Calculated properties

compound; system; theory; remark; A_iso(14N) of the atom with the highest spin population, q = +3 [MHz]
V_O–N complex near the a-SiO2/a-InGaZnO4 interface, model 2; 1.3 angstroms inside the InGaZnO4 (amorphous) from interface 2; DFT-HSE06; "one site in one model; this method missed its lab check"; 29.9